Computed values

When the neutral O vacancy (site 6 of 8) in O8 Si1 Ti3 (space group Cm) (vs. pure elements, 36 atoms/cell) is calculated with HSE (remark: doubtful: it includes the strain energy of another functional's geometry), the defect formation energy is 5.13 eV.
When the neutral N vacancy (next to 1 In, 1 Sc and 4 Y) in ordered YSc0.5In0.5N2 (space group Cmmm) (vs. pure elements, 32 atoms/cell) is calculated with r²SCAN, the defect formation energy is 3.53 eV.
When the neutral Na self-interstitial in B3 N6 Na1 Sr4 (space group Im-3m) (vs. pure elements, 28 atoms/cell) is calculated with PET-OMat-S (machine-learned potential), the defect formation energy is 3.01 eV.
We ran r²SCAN on neutral In on the Mg site (site 3 of 5) in Bi1 In1 Mg14 (space group P4/mmm) (vs. pure elements, 32 atoms/cell) and found that its defect formation energy is 0.03 eV.
We ran r2SCAN+SOC on neutral Sn on the Pt site (site 2 of 2) in La5 Pt2 Sn1 (space group Fmmm) (vs. pure elements, 32 atoms/cell) (remark: doubtful: it includes the strain energy of another functional's geometry) and found that its defect formation energy is 0.98 eV.
We ran r²SCAN on the neutral Ni vacancy (site 3 of 4) in In1 Ni9 Sn2 (space group P4/mmm) (vs. pure elements, 48 atoms/cell) and found that its defect formation energy is 1.00 eV.
We ran HSE on neutral Sn on the Ag site in Ag2 Mg1 Sn1 (space group P4/mmm) (vs. pure elements, 32 atoms/cell) (remark: doubtful: it includes the strain energy of another functional's geometry) and found that its defect formation energy is 0.82 eV.
When the neutral O vacancy (4-fold site) in Hf1 Li2 Na2 O4 (space group C2/m) (vs. pure elements, 27 atoms/cell) is calculated with SevenNet-l3i5+D3(BJ) (machine-learned potential), the defect formation energy is 6.83 eV.
When neutral Cu on the Pt site in Cu5 Pt2 Rh1 (space group I4/mmm) (vs. pure elements, 32 atoms/cell) is calculated with GAM (remark: doubtful: it includes the strain energy of another functional's geometry), the defect formation energy is 0.01 eV.
When the neutral In vacancy (site 2 of 6) in As3 In6 N1 P2 (space group P1) (vs. pure elements, 24 atoms/cell) is calculated with LDA (remark: doubtful: it includes the strain energy of another functional's geometry), the defect formation energy is 3.72 eV.
When neutral Sc on the Al site in Al2 C1 N1 Sc6 (space group Fm-3m) (vs. pure elements, 40 atoms/cell) is calculated with r²SCAN, the defect formation energy is 3.41 eV.
When neutral Ti on the Sr site in O6 Pb1 Sr1 Ti2 (space group C2/m) (vs. pure elements, 40 atoms/cell) is calculated with TM (remark: doubtful: it includes the strain energy of another functional's geometry), the defect formation energy is 1.84 eV.